{"formula": "tetragonal TiHfC2", "sg": "P4/mmm, #123", "xc": "PBEsol", "DOS near EF (about ±0.4 eV) [states/eV per atom]": 0.155}
{"formula": "orthorhombic Pt3Ru", "sg": "Imm2, #44", "xc": "r2SCAN", "DOS near EF (about ±0.4 eV) [states/eV per atom]": 1.427}
{"formula": "tetragonal Ni6Pd6CoFeV2", "sg": "I-42m, #121", "xc": "PW91", "DOS near EF (about ±0.4 eV) [states/eV per atom]": 1.195, "spin polarisation near the Fermi level [%]": -36.53, "highest spin magnetic moment among all atomic sites [μB]": 3.058}
{"formula": "monoclinic Sn2Cu3Ag3", "sg": "Pm, #6", "case": "Ni_Ag (site 1 of 3), dopant: Ni, 8.33%", "xc": "PBEsol", "DOS near EF (about ±0.4 eV) [states/eV per atom]": 0.285}
{"formula": "orthorhombic CoVSi", "sg": "Pnma, #62", "xc": "PBE", "DOS near EF (about ±0.4 eV) [states/eV per atom]": 0.802}
{"formula": "trigonal AgScGe", "sg": "P31m, #157", "case": "neutral Sc_i, 27-atom supercell", "xc": "r2SCAN", "remark": "doubtful: a label or description may not fit the structure that was computed", "DOS near EF (about ±0.4 eV) [states/eV per atom]": 0.411}
{"formula": "orthorhombic WSiGe", "sg": "Cmmm, #65", "xc": "PBE", "DOS near EF (about ±0.4 eV) [states/eV per atom]": 0.194}
{"formula": "monoclinic MoSn2Ti2Se10", "sg": "C2, #5", "xc": "rev-vdW-DF2", "DOS near EF (about ±0.4 eV) [states/eV per atom]": 0.492}
{"formula": "LiAc4HgGe2", "sg": "R-3m", "case": "Ba substituting for Ac (8-fold site), 25% Ba", "xc": "SCAN", "DOS near EF (about ±0.4 eV) [states/eV per atom]": 0.721}
{"formula": "trigonal Si2CGe", "sg": "P3m1, #156", "case": "neutral Li_i, 32-atom supercell", "xc": "PBEsol+D3", "DOS near EF (about ±0.4 eV) [states/eV per atom]": 0.193}
{"formula": "orthorhombic TiZrSi2", "sg": "Pmn21, #31", "case": "Ge_Si (next to 2 Si, 4 Ti and 3 Zr), substitution level 1/16", "xc": "PBEsol", "DOS near EF (about ±0.4 eV) [states/eV per atom]": 0.367}
{"formula": "MoReS2Te2", "sg": "Imm2", "case": "As substituting for S (next to 2 Mo and 1 Re), 25% As", "xc": "PBEsol", "remark": "doubtful: the average over energy may be far from the value at the Fermi level itself, and can even change the other way", "DOS near EF (about ±0.4 eV) [states/eV per atom]": 0.503}
{"formula": "trigonal VScBr6", "sg": "P-31m, #162", "xc": "r2SCAN", "remark": "doubtful", "DOS near EF (about ±0.4 eV) [states/eV per atom]": 0.385, "spin polarisation near the Fermi level [%]": 99.72}
{"formula": "rhombohedral GeSi7", "sg": "R3, #146", "case": "neutral Ge_Si (site 1 of 3), 32-atom supercell", "xc": "PBE", "DOS near EF (about ±0.4 eV) [states/eV per atom]": 0.123}
{"formula": "rhombohedral NiCaH3", "sg": "R-3m, #166", "case": "Mg_Ca, substitution level 1/7", "xc": "revTPSS", "DOS near EF (about ±0.4 eV) [states/eV per atom]": 0.167}
{"formula": "cubic ZrHf3N4", "sg": "Pm-3m, #221", "case": "neutral V_N (next to 6 Hf), 32-atom supercell", "xc": "r2SCAN", "DOS near EF (about ±0.4 eV) [states/eV per atom]": 0.301}
{"formula": "monoclinic Al9Nb2Ti", "sg": "C2/m, #12", "case": "neutral Ti_Nb, 24-atom supercell", "xc": "LDA", "DOS near EF (about ±0.4 eV) [states/eV per atom]": 0.318}
{"formula": "δ-AuSn", "sg": "P63/mmc", "xc": "PBE", "DOS near EF (about ±0.4 eV) [states/eV per atom]": 0.345}
{"formula": "cubic ZnMg3La4", "sg": "Im-3m, #229", "case": "neutral V_La, 32-atom supercell", "xc": "PBEsol", "DOS near EF (about ±0.4 eV) [states/eV per atom]": 1.007}
{"formula": "Ti3Mo2WSe12", "sg": "P-62m", "xc": "LDA", "remark": "doubtful: the average over energy may be far from the value at the Fermi level itself, and can even change the other way", "DOS near EF (about ±0.4 eV) [states/eV per atom]": 0.293}
{"formula": "tetragonal NbZrCN", "sg": "P4/mmm, #123", "case": "Zr-site vanadium, dopant: V, 25%", "xc": "r2SCAN", "DOS near EF (about ±0.4 eV) [states/eV per atom]": 0.378, "spin polarisation near the Fermi level [%]": 6.85}
{"formula": "orthorhombic Al2GaAs3", "sg": "Immm, #71", "case": "Si_Al, dopant: Si, 10%", "xc": "LDA", "DOS near EF (about ±0.4 eV) [states/eV per atom]": 0.422}
{"formula": "PdNi3Ge2Si2", "sg": "Pm", "case": "Bi substituting for Ge (next to 2 Ge, 4 Ni and 2 Pd), 25% Bi", "xc": "WC", "DOS near EF (about ±0.4 eV) [states/eV per atom]": 0.370}
{"formula": "AlIn3Sb4", "sg": "Pm-3m", "xc": "r2SCAN+D4", "remark": "doubtful", "DOS near EF (about ±0.4 eV) [states/eV per atom]": 0.517}